Simulation summary

crystal, space group, system, theory, calculated electronic band gap [eV]
orthorhombic LiSbS2, Pmmm, P = 4 GPa, LDA, 0.0